amorphous oxide with a metal composition of In:Ga:Zn = 3:1:2, O atom (bonded to 2 In and 1 Ga; 2.07 Å from the defect) at interstitial H (charge -1; as a hydroxyl; nearest metals Ga at 2.4 Å, In at 2.6 Å, Zn at 2.7 Å, In at 2.7 Å and In at 2.9 Å)
functional: r2SCAN
remark: not checked against measurements; a learned potential made the glass; metals trap two of the electrons, and in HSE06 such forms are almost never as stable as charge +1; includes a lasting rearrangement of the glass; without the cell's charged background, about 0.2 eV higher per unit of positive charge; with the core hole its sign may differ
O 1s binding energy shift in the initial-state approximation, relative to the O mean in the pristine film: 0.29 eV
ΔEB(O 1s, initial state) with respect to the same site in the defect-free cell: 0.07 eV

amorphous oxide with a metal composition of In:Ga:Zn = 4:1:1, O atom (bonded to 3 In; 2.99 Å from the defect) at an O vacancy holding one H (charge -1; as H on metal; the missing O was bonded to 2 In and 1 Ga; nearest metals In at 1.7 Å, In at 1.8 Å, In at 2.1 Å, In at 3.0 Å and In at 3.6 Å)
functional: r2SCAN
remark: not checked against measurements; a learned potential made the glass; it may ionize in a larger cell; metals trap two of the electrons, and in HSE06 such forms are almost never as stable as charge +1; without the cell's charged background, about 0.2 eV higher per unit of positive charge; with the core hole its sign may differ
O 1s binding energy shift in the initial-state approximation, relative to the O mean in the pristine film: -0.51 eV
ΔEB(O 1s, initial state) with respect to the same site in the defect-free cell: -0.04 eV

amorphous oxide with a metal composition of In:Ga:Zn = 1:3:2, O atom (bonded to 2 Ga and 1 Zn; 3.84 Å from the defect) at an O vacancy holding two H (charge +2; as one H on metal and a hydroxyl; the missing O was bonded to 1 In, 1 Ga and 2 Zn; nearest metals Ga at 1.7 Å, Zn at 2.1 Å, Zn at 2.3 Å, In at 2.8 Å and Ga at 3.5 Å)
functional: r2SCAN
remark: not checked against measurements; a learned potential made the glass; without the cell's charged background, about 0.2 eV higher per unit of positive charge; with the core hole its sign may differ
O 1s binding energy shift in the initial-state approximation, relative to the O mean in the pristine film: 0.37 eV
ΔEB(O 1s, initial state) with respect to the same site in the defect-free cell: 0.01 eV

glassy InGaZnO₄, O atom (bonded to 2 In and 1 Zn; 3.76 Å from the defect) at an O vacancy (charge 0; the missing O was bonded to 3 In and 1 Zn; nearest metals In at 1.5 Å, In at 2.0 Å, In at 2.4 Å, Zn at 2.5 Å and Zn at 3.1 Å)
functional: r2SCAN
remark: not checked against measurements; a learned potential made the glass; with the core hole its sign may differ
O 1s binding energy shift in the initial-state approximation, relative to the O mean in the pristine film: -0.62 eV
ΔEB(O 1s, initial state) with respect to the same site in the defect-free cell: 0.00 eV

amorphous oxide with a metal composition of In:Ga:Zn = 2:1:1, O atom (bonded to 2 In and 1 Ga; 3.17 Å from the defect) at interstitial H (charge -1; as H on metal; nearest metals In at 1.8 Å, In at 1.9 Å, Ga at 2.8 Å, In at 3.4 Å and Ga at 3.5 Å)
functional: r2SCAN
remark: not checked against measurements; a learned potential made the glass; usually not the lowest form at this charge; without the cell's charged background, about 0.2 eV higher per unit of positive charge; with the core hole its sign may differ
O 1s binding energy shift in the initial-state approximation, relative to the O mean in the pristine film: -0.48 eV
ΔEB(O 1s, initial state) with respect to the same site in the defect-free cell: -0.12 eV

a-In-Zn-O (cation ratio In:Zn = 1:2), O atom (bonded to 3 In and 1 Zn; 2.68 Å from the defect) at an O vacancy (charge +2; the missing O was bonded to 4 In; nearest metals In at 2.1 Å, In at 2.2 Å, In at 2.4 Å, In at 2.8 Å and Zn at 3.0 Å)
functional: r2SCAN
remark: not checked against measurements; a learned potential made the glass; includes a lasting rearrangement of the glass; without the cell's charged background, about 0.2 eV higher per unit of positive charge; with the core hole its sign may differ
O 1s binding energy shift in the initial-state approximation, relative to the O mean in the pristine film: 0.12 eV
ΔEB(O 1s, initial state) with respect to the same site in the defect-free cell: -0.07 eV

amorphous oxide with a metal composition of In:Ga:Zn = 2:1:2, O atom (bonded to 3 In and 1 Ga; 3.02 Å from the defect) at an O vacancy holding one H (charge +1; as H on metal; the missing O was bonded to 3 In and 1 Ga; nearest metals Ga at 1.9 Å, In at 2.2 Å, In at 2.4 Å, In at 2.5 Å and Ga at 3.4 Å)
functional: r2SCAN
remark: not checked against measurements; a learned potential made the glass; without the cell's charged background, about 0.2 eV higher per unit of positive charge; with the core hole its sign may differ
O 1s binding energy shift in the initial-state approximation, relative to the O mean in the pristine film: 0.36 eV
ΔEB(O 1s, initial state) with respect to the same site in the defect-free cell: 0.10 eV

amorphous oxide with a metal composition of In:Ga:Zn = 1:3:6, O atom (bonded to 2 In and 2 Zn; 2.89 Å from the defect) at an O vacancy (charge 0; the missing O was bonded to 1 In and 2 Zn; nearest metals Zn at 1.6 Å, Zn at 1.7 Å, In at 1.9 Å, Zn at 3.0 Å and Zn at 3.0 Å)
functional: r2SCAN
remark: not checked against measurements; a learned potential made the glass; with the core hole its sign may differ
O 1s binding energy shift in the initial-state approximation, relative to the O mean in the pristine film: -0.12 eV
ΔEB(O 1s, initial state) with respect to the same site in the defect-free cell: -0.01 eV

amorphous oxide with a metal composition of In:Ga:Zn = 10:1:1, O atom (bonded to 4 In; 3.72 Å from the defect) at an O vacancy (charge 0; the missing O was bonded to 3 In; nearest metals In at 1.8 Å, In at 2.3 Å, In at 2.3 Å, In at 3.1 Å and In at 3.6 Å)
functional: r2SCAN
remark: not checked against measurements; a learned potential made the glass; it may ionize in a larger cell; with the core hole its sign may differ
O 1s binding energy shift in the initial-state approximation, relative to the O mean in the pristine film: 0.15 eV
ΔEB(O 1s, initial state) with respect to the same site in the defect-free cell: -0.01 eV

a-In-Ga-O (cation ratio In:Ga = 1:5), O atom (bonded to 1 In and 2 Ga; 3.26 Å from the defect) at an O vacancy (charge 0; the missing O was bonded to 1 In and 2 Ga; nearest metals In at 1.5 Å, Ga at 1.8 Å, Ga at 2.5 Å, Ga at 3.4 Å and Ga at 3.7 Å)
functional: r2SCAN
remark: not checked against measurements; a learned potential made the glass; with the core hole its sign may differ
O 1s binding energy shift in the initial-state approximation, relative to the O mean in the pristine film: -0.17 eV
ΔEB(O 1s, initial state) with respect to the same site in the defect-free cell: -0.20 eV

a-In-Zn-O (cation ratio In:Zn = 1:5), O atom (bonded to 3 In; 2.28 Å from the defect) at interstitial H (charge -1; as H on metal; nearest metals Zn at 1.7 Å, Zn at 1.7 Å, In at 2.7 Å, In at 3.0 Å and Zn at 3.0 Å)
functional: r2SCAN
remark: not checked against measurements; a learned potential made the glass; usually not the lowest form at this charge; without the cell's charged background, about 0.2 eV higher per unit of positive charge; with the core hole its sign may differ
O 1s binding energy shift in the initial-state approximation, relative to the O mean in the pristine film: 0.08 eV
ΔEB(O 1s, initial state) with respect to the same site in the defect-free cell: -0.24 eV

amorphous In-Ga-Zn oxide (In:Ga:Zn = 1:1:4), O atom (bonded to 2 In and 2 Zn; to 2 In and 1 Zn without the defect; 3.46 Å from the defect) at an O vacancy holding one H (charge -1; as H on metal; the missing O was bonded to 1 In, 1 Ga and 2 Zn; nearest metals Zn at 1.6 Å, In at 1.6 Å, Zn at 2.1 Å, Zn at 2.4 Å and Ga at 2.9 Å)
functional: r2SCAN
remark: not checked against measurements; a learned potential made the glass; it may ionize in a larger cell; metals trap two of the electrons, and in HSE06 such forms are almost never as stable as charge +1; without the cell's charged background, about 0.2 eV higher per unit of positive charge; with the core hole its sign may differ
O 1s binding energy shift in the initial-state approximation, relative to the O mean in the pristine film: -0.46 eV
ΔEB(O 1s, initial state) with respect to the same site in the defect-free cell: 0.27 eV

a-In-Zn-O (cation ratio In:Zn = 1:1), O atom (bonded to 2 In and 2 Zn; 3.21 Å from the defect) at interstitial H (charge -1; as a hydroxyl; nearest metals Zn at 2.5 Å, Zn at 2.6 Å, Zn at 2.7 Å, In at 2.8 Å and Zn at 3.0 Å)
functional: r2SCAN
remark: not checked against measurements; a learned potential made the glass; it may ionize in a larger cell; metals trap two of the electrons, and in HSE06 such forms are almost never as stable as charge +1; includes a lasting rearrangement of the glass; without the cell's charged background, about 0.2 eV higher per unit of positive charge; with the core hole its sign may differ
O 1s binding energy shift in the initial-state approximation, relative to the O mean in the pristine film: 0.09 eV
ΔEB(O 1s, initial state) with respect to the same site in the defect-free cell: -0.14 eV

a-In-Zn-O (cation ratio In:Zn = 5:1), O atom (of a hydroxyl; neighbours In at 2.20 Å (which has 6 O), In at 2.23 Å (6 O), In at 2.29 Å (6 O); H at 0.995 Å; 1.0 Å from the defect) at interstitial H (charge +1; as a hydroxyl; nearest metals In at 2.6 Å, In at 2.7 Å, In at 2.7 Å, In at 2.8 Å and In at 3.0 Å)
functional: r2SCAN
remark: not checked against measurements; a learned potential made the glass; without the cell's charged background, about 0.2 eV higher per unit of positive charge; with the core hole its sign may differ
O 1s binding energy shift in the initial-state approximation, relative to the O mean in the pristine film: 1.25 eV
ΔEB(O 1s, initial state) with respect to the same site in the defect-free cell: 1.75 eV

a-In-Ga-O (cation ratio In:Ga = 3:1), O atom (bonded to 3 In and 1 Ga; to 2 In and 1 Ga without the defect; 2.06 Å from the defect) at an O vacancy (charge +2; the missing O was bonded to 2 In and 2 Ga; nearest metals In at 2.2 Å, Ga at 2.4 Å, In at 2.5 Å, Ga at 2.6 Å and Ga at 3.4 Å)
functional: r2SCAN
remark: not checked against measurements; a learned potential made the glass; includes a lasting rearrangement of the glass; without the cell's charged background, about 0.2 eV higher per unit of positive charge; with the core hole its sign may differ
O 1s binding energy shift in the initial-state approximation, relative to the O mean in the pristine film: 0.25 eV
ΔEB(O 1s, initial state) with respect to the same site in the defect-free cell: 0.82 eV

amorphous oxide with a metal composition of In:Ga:Zn = 1:1:2, O atom (bonded to 2 In and 2 Zn; 2.77 Å from the defect) at interstitial H (charge +1; as a hydroxyl; nearest metals Zn at 2.5 Å, Zn at 2.6 Å, Zn at 2.6 Å, Zn at 2.9 Å and Zn at 3.0 Å)
functional: r2SCAN
remark: not checked against measurements; a learned potential made the glass; includes a lasting rearrangement of the glass; without the cell's charged background, about 0.2 eV higher per unit of positive charge; with the core hole its sign may differ
O 1s binding energy shift in the initial-state approximation, relative to the O mean in the pristine film: -0.20 eV
ΔEB(O 1s, initial state) with respect to the same site in the defect-free cell: 0.21 eV

amorphous In-Ga-Zn oxide (In:Ga:Zn = 4:2:3), O atom (bonded to 2 In and 2 Zn; 3.02 Å from the defect) at an O vacancy (charge +2; the missing O was bonded to 1 In, 1 Ga and 1 Zn; nearest metals Zn at 2.1 Å, Ga at 2.4 Å, In at 2.5 Å, In at 3.0 Å and Zn at 3.0 Å)
functional: r2SCAN
remark: not checked against measurements; a learned potential made the glass; without the cell's charged background, about 0.2 eV higher per unit of positive charge; with the core hole its sign may differ
O 1s binding energy shift in the initial-state approximation, relative to the O mean in the pristine film: -0.45 eV
ΔEB(O 1s, initial state) with respect to the same site in the defect-free cell: 0.11 eV

amorphous oxide with a metal composition of In:Ga:Zn = 5:1:3, O atom (bonded to 2 In and 2 Zn; 3.25 Å from the defect) at an O vacancy (charge 0; the missing O was bonded to 2 In, 1 Ga and 1 Zn; nearest metals Ga at 1.8 Å, In at 2.1 Å, In at 2.1 Å, Zn at 2.5 Å and Ga at 3.5 Å)
functional: r2SCAN
remark: not checked against measurements; a learned potential made the glass; with the core hole its sign may differ
O 1s binding energy shift in the initial-state approximation, relative to the O mean in the pristine film: -0.11 eV
ΔEB(O 1s, initial state) with respect to the same site in the defect-free cell: 0.07 eV

amorphous In2O3, O atom (bonded to 4 In; 2.76 Å from the defect) at interstitial H (charge -1; as a hydroxyl; nearest metals In at 2.4 Å, In at 2.5 Å, In at 2.6 Å, In at 2.8 Å and In at 3.1 Å)
functional: r2SCAN
remark: not checked against measurements; a learned potential made the glass; the structure isn't a minimum in HSE06; metals trap two of the electrons, and in HSE06 such forms are almost never as stable as charge +1; includes a lasting rearrangement of the glass; without the cell's charged background, about 0.2 eV higher per unit of positive charge; with the core hole its sign may differ
O 1s binding energy shift in the initial-state approximation, relative to the O mean in the pristine film: -0.17 eV
ΔEB(O 1s, initial state) with respect to the same site in the defect-free cell: -0.03 eV

a-In-Ga-O (cation ratio In:Ga = 1:2), O atom (bonded to 3 Ga; 3.96 Å from the defect) at interstitial H (charge +1; as a hydroxyl; nearest metals Ga at 2.4 Å, Ga at 2.5 Å, In at 2.6 Å, In at 2.9 Å and In at 3.1 Å)
functional: r2SCAN
remark: not checked against measurements; a learned potential made the glass; without the cell's charged background, about 0.2 eV higher per unit of positive charge; with the core hole its sign may differ
O 1s binding energy shift in the initial-state approximation, relative to the O mean in the pristine film: 0.34 eV
ΔEB(O 1s, initial state) with respect to the same site in the defect-free cell: 0.07 eV

amorphous oxide with a metal composition of In:Ga:Zn = 2:1:3, O atom (bonded to 1 In and 2 Zn; to 2 In and 2 Zn without the defect; 2.75 Å from the defect) at interstitial H (charge -1; as a hydroxyl; nearest metals Zn at 2.5 Å, Zn at 2.5 Å, Zn at 2.6 Å, In at 2.7 Å and In at 2.7 Å)
functional: r2SCAN
remark: not checked against measurements; a learned potential made the glass; metals trap two of the electrons, and in HSE06 such forms are almost never as stable as charge +1; includes a lasting rearrangement of the glass; without the cell's charged background, about 0.2 eV higher per unit of positive charge; with the core hole its sign may differ
O 1s binding energy shift in the initial-state approximation, relative to the O mean in the pristine film: -0.88 eV
ΔEB(O 1s, initial state) with respect to the same site in the defect-free cell: -0.42 eV

a-Ga-Zn-O (cation ratio Ga:Zn = 2:1), O atom (bonded to 2 Ga and 1 Zn; 3.42 Å from the defect) at an O vacancy holding one H (charge -1; as H on metal; the missing O was bonded to 2 Ga and 1 Zn; nearest metals Ga at 1.4 Å, Zn at 1.5 Å, Ga at 2.1 Å, Zn at 3.1 Å and Ga at 3.3 Å)
functional: r2SCAN
remark: not checked against measurements; a learned potential made the glass; metals trap two of the electrons, and in HSE06 such forms are almost never as stable as charge +1; without the cell's charged background, about 0.2 eV higher per unit of positive charge; with the core hole its sign may differ
O 1s binding energy shift in the initial-state approximation, relative to the O mean in the pristine film: 0.13 eV
ΔEB(O 1s, initial state) with respect to the same site in the defect-free cell: -0.17 eV

amorphous oxide with a metal composition of In:Ga:Zn = 3:1:1, O atom (bonded to 3 In and 1 Zn; 2.81 Å from the defect) at an O vacancy holding two H (charge 0; as two H on metals; the missing O was bonded to 2 In and 2 Zn; nearest metals Zn at 1.9 Å, In at 2.2 Å, Zn at 2.5 Å, In at 2.5 Å and Zn at 3.0 Å)
functional: r2SCAN
remark: not checked against measurements; a learned potential made the glass; with the core hole its sign may differ
O 1s binding energy shift in the initial-state approximation, relative to the O mean in the pristine film: -0.29 eV
ΔEB(O 1s, initial state) with respect to the same site in the defect-free cell: -0.03 eV

a-Ga-Zn-O (cation ratio Ga:Zn = 1:1), O atom (bonded to 1 Ga and 3 Zn; 2.97 Å from the defect) at an O vacancy holding one H (charge +1; as H on metal; the missing O was bonded to 1 Ga and 3 Zn; nearest metals Zn at 1.7 Å, Zn at 1.8 Å, Zn at 2.6 Å, Ga at 3.2 Å and Ga at 3.2 Å)
functional: r2SCAN
remark: not checked against measurements; a learned potential made the glass; includes a lasting rearrangement of the glass; without the cell's charged background, about 0.2 eV higher per unit of positive charge; with the core hole its sign may differ
O 1s binding energy shift in the initial-state approximation, relative to the O mean in the pristine film: 0.65 eV
ΔEB(O 1s, initial state) with respect to the same site in the defect-free cell: 0.19 eV